Calculated properties

| crystal | system | method | remark | result |
|---|---|---|---|---|
| fluorinated α-Al₂O₃(0001) with 15.3×10¹⁴ F/cm² | reaction Al* + F* + C2H6(g) → Al(C2H5)* + HF(g) at a top Al atom (originally bonded to 3 O and 3 F), surface area of 1.37 nm² per cell | ωB97M-V//r2SCAN+rVV10 | not checked against measurements | ΔE_uptake of the ligand 3.15 eV |
| Mo(cyclo[CCHCHCHCHCH])(C₆H₆) on Mo(110) | - | rev-vdW-DF2 | - | shortest Mo-Mo bond length at the adsorbate/surface interface 2.41 Å; minimum adsorbate–surface C–Mo distance 2.14 Å; longest Mo–C bond in the adsorbed species 2.36 Å; maximum C-C bond length within the adsorbate 1.49 Å |
| InGaZnO₄ (amorphous, low density, 4.75 g/cm³) | Ga atom (bonded to 4 O; 3.71 Å from the defect) at an O vacancy holding one H (charge +1; as H on metal; the missing O was bonded to 2 In and 1 Zn; nearest metals In at 2.1 Å, Zn at 2.5 Å, In at 2.6 Å, Zn at 2.9 Å and Zn at 3.7 Å) | LAK on r2SCAN geometries | such values missed their lab check; a learned potential made the glass | ⁷¹Ga QCC (C_Q) -18.3 MHz |
| gaseous RhI3 | name: rhodium triiodide | B2GP-PLYP-D3(BJ)//ωB97X-D3(BJ) | not checked against measurements; a ground state's spin is unsure; probably a little low, as the bonds to iodine come out too short | vertical electron affinity (VEA) 2.45 eV |